compound; case; functional; remark; result
clean Mo(110) surface; "C atom (bonded to H and 2 C, and to 3 Mo of the surface; one of 2 alike) of intact adsorbed RuCp2, 0.89 nm⁻² coverage"; r²SCAN on r²SCAN+rVV10 geometries; partly dissociated, with a bond stretched by over 18%; "net Bader charge of the carbon atom in the ground state -0.39 e; final-state partial charge on C from Bader analysis, including the charge of the core hole -1.19 e; extra electrons in the adsorbate's Bader volumes with the core hole relative to the ground state (overestimate of charge transfer) 0.79"
H_fcc/Ru(0001) at θ_H = 1; "C atom (in C6H16N, which has no bond to the surface; bonded to 2 H, N and C; one of 3 alike) of reacted NEt3 (turned into C6H16N (with H from the slab, with no bond to the surface)), 0.99 nm⁻² coverage"; r²SCAN on r²SCAN+rVV10 geometries; "other products may be lower; the hole is probably overscreened in this small cell; a charge-transfer final state, so the main line may lie higher"; "final-state partial charge on C from Bader analysis, including the charge of the core hole -0.78 e; extra electrons in the adsorbate's Bader volumes with the core hole relative to the ground state (overestimate of charge transfer) 0.53"
silanol-terminated SiO2 (α-cristobalite, (101) face) with 4.9 single ≡Si–OH sites per nm²; "C atom (in a molecule with no bond to the surface; bonded to H, O and C) of intact adsorbed MeCHO, 0.61 nm⁻² coverage"; r²SCAN on r²SCAN+rVV10 geometries; "at best metastable, as a reacted form is lower; less sure, as electrons probably drifted into a level that the hole pulls down"; "final-state partial charge on C from Bader analysis, including the charge of the core hole 0.00 e; extra electrons in the adsorbate's Bader volumes with the core hole relative to the ground state (overestimate of charge transfer) 0.21"
amorphous HfO2 with a surface OH density of 6.7 nm⁻²; C atom (bonded to 2 O and C) of intact adsorbed EtCOOH, 0.84 nm⁻² coverage; r²SCAN on r²SCAN+rVV10 geometries; one small patch, and a learned potential made the glass; net Bader charge of the carbon atom in the ground state 1.62 e
bare (100)-oriented silicon surface with asymmetric dimers in a primitive (2×2) pattern; "C atom (in C2H5; bonded to 2 H and C, and to Si of the surface) of reacted GaEt3 (split into C4H10Ga (on Si) and C2H5 (on Si)), 0.85 nm⁻² coverage"; r²SCAN on r²SCAN+rVV10 geometries; other products may be lower; "net Bader charge of the carbon atom in the ground state -0.60 e; final-state partial charge on C from Bader analysis, including the charge of the core hole -1.35 e; extra electrons in the adsorbate's Bader volumes with the core hole relative to the ground state (overestimate of charge transfer) 0.24"
bare amorphous InGaZnO4 substrate; "C atom (in C5H5; bonded to H and 2 C, and to In of the surface) of reacted MgCp2 (split into C5H5Mg (on O and Zn) and C5H5 (on In)), 0.86 nm⁻² coverage"; r²SCAN on r²SCAN+rVV10 geometries; "one small patch, and a learned potential made the glass; other products may be lower"; "net Bader charge of the carbon atom in the ground state -0.30 e; final-state partial charge on C from Bader analysis, including the charge of the core hole -1.27 e; extra electrons in the adsorbate's Bader volumes with the core hole relative to the ground state (overestimate of charge transfer) 0.41"